DFT results

Task: estimate the DFT (PBE) result for AlC₂PbY₆ [No. 123].
Answer: calculated band gap 0.00 eV

Q: What does HSE06@PBE give for CdTe₃Zn₂ [No. 8] (Cm-type order, 50% pairs of dissimilar atoms)?
A: The calculated band gap is 1.64 eV.

Task: estimate the GLLB-SC result for NaNO2 [Imm2].
Answer: calculated band gap 4.55 eV
In experiments on NaNO2 (Imm2), the optical gap is 3.14 eV (293 K).

Q: What does HSEsol give for AlO₆ScY₂ [No. 187]?
A: The calculated band gap is 4.83 eV.